Simulation summary

monoclinic Ca2PtPuO6 (space group C2/m) / r2SCAN shifted to the HSE06 gap / RI at 589 nm (almost normal to the bc plane) 2.42 / refractive index (589 nm, 6° from c) 2.89 / refractive index n along [010] at λ = 589 nm 3.42